Simulation summary

## hexagonal TaSi2(0001)/cubic TaN(100) interface
r2SCAN+rVV10 results
interface separation energy: 2.87 J m⁻²
smallest cross-interface atomic separation: 2.27 Å
Φ(TaSi2) − Φ(TaN): 1.22 eV

## monoclinic NdSe2(100)/cubic Ge(110) interface, fit 2
r2SCAN+rVV10 results
interface separation energy: 0.746 J m⁻²
smallest cross-interface atomic separation: 2.56 Å
interfacial dipole: 0.265 eV

## cubic GaSb(110)/β-Ba2TiO4(10-1) interface
r2SCAN+rVV10 results
interface separation energy: 0.892 J m⁻²
smallest cross-interface atomic separation: 1.88 Å
interfacial dipole: 2.06 eV

## cation-ordered rock-salt Li3NbO4(100)/cubic CoAl2O4(100) interface
r2SCAN+rVV10 results
interface separation energy: 1.16 J m⁻²
smallest cross-interface atomic separation: 1.79 Å
interfacial dipole: -0.291 eV

## cubic GaAs(110)/cubic SiC2N4(110) interface
r2SCAN+rVV10 results
interface separation energy: 0.238 J m⁻²
smallest cross-interface atomic separation: 2.54 Å
interfacial dipole: 0.680 eV

## P-6m2 WC(10-10) on Im-3m W(100)
r2SCAN+rVV10 results
interface separation energy: 5.96 J m⁻²
smallest cross-interface atomic separation: 2.03 Å
Φ(WC) − Φ(W): 1.07 eV

## P4/mcc TaTe4(100) on P-6m2 MoP(0001), fit 3
r2SCAN+rVV10 results
interface separation energy: 2.60 J m⁻²
smallest cross-interface atomic separation: 2.62 Å
Φ(TaTe4) − Φ(MoP): 0.599 eV

## orthorhombic AlInN2(010) [wurtzite (10-10)]/wurtz-stannite Cu2CdSiSe4(110) interface
r2SCAN+rVV10 results
interface separation energy: 0.894 J m⁻²
smallest cross-interface atomic separation: 1.95 Å
interfacial dipole: -0.0804 eV

## orthorhombic BaZnOS(011)/X1-La2SiO5(100) interface
r2SCAN+rVV10 results
interface separation energy: 0.789 J m⁻²
smallest cross-interface atomic separation: 1.97 Å
interfacial dipole: 0.616 eV

## B2 HoRh(100)/δ-NbN(100) interface
r2SCAN+rVV10 results
interface separation energy: 2.89 J m⁻²
smallest cross-interface atomic separation: 2.11 Å
Φ(HoRh) − Φ(NbN): 1.27 eV

## hexagonal AlN(10-10)/orthorhombic Li2PdO2(011) interface
r2SCAN+rVV10 results
interface separation energy: 2.40 J m⁻²
smallest cross-interface atomic separation: 1.90 Å
interfacial dipole: 2.82 eV

## trigonal SnS2(0001)/orthorhombic Ca2SnO4(010) interface
r2SCAN+rVV10 results
interface separation energy: 0.485 J m⁻²
smallest cross-interface atomic separation: 2.90 Å
interfacial dipole: 1.08 eV

## hexagonal MoC(10-10)/fcc Al(100) interface, fit 3
r2SCAN+rVV10 results
interface separation energy: 3.38 J m⁻²
smallest cross-interface atomic separation: 1.93 Å
Φ(MoC) − Φ(Al): 1.15 eV

## cubic YB6(111)/fcc Cu(111) interface
r2SCAN+rVV10 results
interface separation energy: 2.32 J m⁻²
smallest cross-interface atomic separation: 2.07 Å
Φ(YB6) − Φ(Cu): -0.756 eV

## cubic TaN(100)/kesterite Cu2ZnGeTe4(001) interface
r2SCAN+rVV10 results
remark: this method failed a lab check: work of separation
interface separation energy: 1.10 J m⁻²

## rhombohedral Ni3C(10-14)/D03 LaMg3(111) interface
r2SCAN+rVV10 results
interface separation energy: 3.51 J m⁻²
smallest cross-interface atomic separation: 2.16 Å
Φ(Ni3C) − Φ(LaMg3): 2.46 eV

## bcc Na(110)/hexagonal Pd2Ge(10-10) interface, fit 2
r2SCAN+rVV10 results
interface separation energy: 1.51 J m⁻²
smallest cross-interface atomic separation: 2.80 Å
Φ(Na) − Φ(Pd2Ge): -1.87 eV

## Fm-3m Rb2O(111) on P-1 In4Sn3O12(001)
r2SCAN+rVV10 results
interface separation energy: 1.11 J m⁻²
smallest cross-interface atomic separation: 2.04 Å
interfacial dipole: -3.70 eV

## cubic ScB12(100)/orthorhombic ZrSi(010) interface
r2SCAN+rVV10 results
interface separation energy: 3.24 J m⁻²
smallest cross-interface atomic separation: 2.20 Å
Φ(ScB12) − Φ(ZrSi): 0.585 eV

## cubic BaZrO3(110)/tetragonal BaTe2(101) interface
r2SCAN+rVV10 results
interface separation energy: 1.07 J m⁻²
smallest cross-interface atomic separation: 2.43 Å
interfacial dipole: 0.162 eV

## cubic PbTe(111)/orthorhombic BaSiO3(001) interface
r2SCAN+rVV10 results
interface separation energy: 0.424 J m⁻²
smallest cross-interface atomic separation: 2.31 Å
interfacial dipole: 0.899 eV

## hexagonal Si3N4(11-20)/cubic CsAu(110) interface
r2SCAN+rVV10 results
interface separation energy: 1.58 J m⁻²
smallest cross-interface atomic separation: 2.07 Å
interfacial dipole: 5.59 eV

## MgF2(110) with a Ru(0001) overlayer
r2SCAN+rVV10 results
remark: this method failed a lab check: a work of adhesion's change between two substrates
work of interfacial separation per unit area: 0.750 J m⁻²
interfacial work of adhesion (bounded above by 2γ of the metal): 0.754 J m⁻²
Young's contact angle: 140 degrees

## tetragonal MoO2(100)/monoclinic SrSiO3(10-1) interface
r2SCAN+rVV10 results
remark: this method failed a lab check: work of separation
interface separation energy: 0.971 J m⁻²

## monoclinic B4C(010)/tetragonal InGaSb2(100) [zincblende (110)] interface
r2SCAN+rVV10 results
interface separation energy: 2.47 J m⁻²
smallest cross-interface atomic separation: 2.03 Å
interfacial dipole: -0.412 eV

## fcc Ag(100)/tetragonal TiAl(110) interface, fit 4
r2SCAN+rVV10 results
interface separation energy: 2.33 J m⁻²
smallest cross-interface atomic separation: 2.53 Å
Φ(Ag) − Φ(TiAl): 0.103 eV

## half-Heusler NbFeSb(110)/orthorhombic SrN6(011) interface
r2SCAN+rVV10 results
interface separation energy: 1.24 J m⁻²
smallest cross-interface atomic separation: 1.87 Å
interfacial dipole: -0.104 eV

## bcc Li(111)/rhombohedral Ga2O3(0001) interface
r2SCAN+rVV10 results
remark: this method failed a lab check: work of separation
interface separation energy: 2.73 J m⁻²

## I41/amd TiO2(101) on Fdd2 Ag2O3(010)
r2SCAN+rVV10 results
interface separation energy: 1.90 J m⁻²
smallest cross-interface atomic separation: 2.00 Å
interfacial dipole: 0.598 eV

## hexagonal WB2(0001)/orthorhombic ScGe2(010) interface
r2SCAN+rVV10 results
interface separation energy: 4.81 J m⁻²
smallest cross-interface atomic separation: 2.58 Å
Φ(WB2) − Φ(ScGe2): -0.232 eV

## P42/nmc HfO2(100) on F-43m InAs(110)
r2SCAN+rVV10 results
interface separation energy: 0.833 J m⁻²
smallest cross-interface atomic separation: 2.02 Å
interfacial dipole: -1.51 eV

## cubic Ge(100)/cubic NaCl(100) interface
r2SCAN+rVV10 results
interface separation energy: 0.347 J m⁻²
smallest cross-interface atomic separation: 2.97 Å
interfacial dipole: 1.48 eV